Crystal & Space group & Functional & Result \\
\hline
Ba2CaRhO6 & Fm-3m & r2SCAN shifted to the HSE06 gap & RI (long-wavelength limit) 2.67; electronic part of the relative permittivity (εel) 7.11; index of refraction at 589 nm 2.49; direct absorption onset at α = 1 μm⁻¹ 1.67 eV; calculated absorption edge offset above Eg 0.55 eV; direct absorption onset at α = 10 μm⁻¹ 1.79 eV \\
RaMg2RuH8 & P42/mmc & r2SCAN shifted to the HSE06 gap & RI (long-wavelength limit) 2.02; electronic part of the relative permittivity (εel) 4.09; index of refraction at 589 nm 2.08; zero-frequency electronic birefringence Δn(0) 0.052; birefringence at a wavelength of 589 nm 0.065; reciprocal dispersive power 27 \\
HP2-silicon disulfide & - & r2SCAN shifted to the HSE06 gap & RI (long-wavelength limit) 2.18; electronic part of the relative permittivity (εel) 4.76; index of refraction at 589 nm 2.25; zero-frequency electronic birefringence Δn(0) 0.075; birefringence at a wavelength of 589 nm 0.080; reciprocal dispersive power 23 \\
Cs2NaAs7 & P21/c & r2SCAN+rVV10 shifted to the HSE06 gap & RI (long-wavelength limit) 2.60; electronic part of the relative permittivity (εel) 6.78; index of refraction at 589 nm 3.04; zero-frequency electronic birefringence Δn(0) 0.047; birefringence at a wavelength of 589 nm 0.054; direct absorption onset at α = 1 μm⁻¹ 2.27 eV \\
Co3Cr(PO4)4 & Pm & r2SCAN+U shifted to the HSE06 gap & RI (long-wavelength limit) 1.98; electronic part of the relative permittivity (εel) 3.91; index of refraction at 589 nm 2.13; zero-frequency electronic birefringence Δn(0) 0.274; birefringence at a wavelength of 589 nm 0.402; direct absorption onset at α = 1 μm⁻¹ 2.47 eV \\
Li2AgVCl6 & R3 & r2SCAN+U shifted to the HSE06 gap & RI (long-wavelength limit) 1.89; electronic part of the relative permittivity (εel) 3.56; index of refraction at 589 nm 1.95; zero-frequency electronic birefringence Δn(0) 0.008; birefringence at a wavelength of 589 nm 0.015; direct absorption onset at α = 1 μm⁻¹ 2.67 eV \\
Rb4CaU3S12 & Im-3m & r2SCAN shifted to the HSE06 gap with spin–orbit coupling & RI (long-wavelength limit) 3.04; electronic part of the relative permittivity (εel) 9.23; index of refraction at 589 nm 2.53; direct absorption onset at α = 1 μm⁻¹ 1.00 eV; calculated absorption edge offset above Eg 0.04 eV; direct absorption onset at α = 10 μm⁻¹ 1.10 eV \\
Ba2ScRuO6 & Fm-3m & r2SCAN shifted to the HSE06 gap & RI (long-wavelength limit) 2.36; electronic part of the relative permittivity (εel) 5.59; index of refraction at 589 nm 2.57; direct absorption onset at α = 1 μm⁻¹ 2.77 eV; calculated absorption edge offset above Eg 0.77 eV; direct absorption onset at α = 10 μm⁻¹ 2.85 eV \\
CsMnIn2Br5 & I4/mcm & r2SCAN+U+rVV10 shifted to the HSE06 gap & RI (long-wavelength limit) 2.10; electronic part of the relative permittivity (εel) 4.42; index of refraction at 589 nm 2.22; zero-frequency electronic birefringence Δn(0) 0.045; birefringence at a wavelength of 589 nm 0.068; reciprocal dispersive power 12 \\
scheelite-type LiEuF4 & - & r2SCAN shifted to the HSE06 gap & RI (long-wavelength limit) 1.47; electronic part of the relative permittivity (εel) 2.15; index of refraction at 589 nm 1.47; zero-frequency electronic birefringence Δn(0) 0.019; birefringence at a wavelength of 589 nm 0.020; reciprocal dispersive power 110 \\
Ba2MnSnO6 & Fm-3m & r2SCAN+U shifted to the HSE06 gap & RI (long-wavelength limit) 2.33; electronic part of the relative permittivity (εel) 5.45; index of refraction at 589 nm 2.54; direct absorption onset at α = 1 μm⁻¹ 2.49 eV; calculated absorption edge offset above Eg 0.90 eV; direct absorption onset at α = 10 μm⁻¹ 2.92 eV \\
ordered Sr0.5Ca0.5TiO3 & Pmc21 & r2SCAN shifted to the HSE06 gap & RI (long-wavelength limit) 2.20; electronic part of the relative permittivity (εel) 4.85; index of refraction at 589 nm 2.28; zero-frequency electronic birefringence Δn(0) 0.026; birefringence at a wavelength of 589 nm 0.029; reciprocal dispersive power 21 \\
PbBi4S7 & Cm & r2SCAN shifted to the HSE06 gap with spin–orbit coupling & RI (long-wavelength limit) 3.82; electronic part of the relative permittivity (εel) 14.6; index of refraction at 589 nm 4.59; zero-frequency electronic birefringence Δn(0) 0.527; birefringence at a wavelength of 589 nm 0.783; direct absorption onset at α = 1 μm⁻¹ 1.02 eV \\
Cs2Pb3F8 & C2/m & r2SCAN shifted to the HSE06 gap & RI (long-wavelength limit) 1.59; electronic part of the relative permittivity (εel) 2.54; index of refraction at 589 nm 1.62; zero-frequency electronic birefringence Δn(0) 0.030; birefringence at a wavelength of 589 nm 0.032; reciprocal dispersive power 36 \\
C12H10O12Pb3 & C2/c & r2SCAN+rVV10 shifted to the HSE06 gap & RI (long-wavelength limit) 1.83; electronic part of the relative permittivity (εel) 3.36; index of refraction at 589 nm 1.87; zero-frequency electronic birefringence Δn(0) 0.050; birefringence at a wavelength of 589 nm 0.053; reciprocal dispersive power 36 \\
Cs2Sr3I8 & C2/m & r2SCAN shifted to the HSE06 gap with spin–orbit coupling & RI (long-wavelength limit) 1.75; electronic part of the relative permittivity (εel) 3.06; index of refraction at 589 nm 1.79; zero-frequency electronic birefringence Δn(0) 0.004; birefringence at a wavelength of 589 nm 0.004; reciprocal dispersive power 25 \\